formula	space group	lab value	functional	formation energy [eV per atom]
Sc2Mg2Ag	I4/mmm	-	r²SCAN	-0.12
In3Se2S2	No. 166	-	r2SCAN+rVV10	-0.67
GaGeSe	No. 166	-	r2SCAN+rVV10	-0.44
cubic Na2WO4	-	formation enthalpy -1544.7 kJ/mol (single crystal, 298.15 K, solution calorimetry)	r²SCAN	-2.34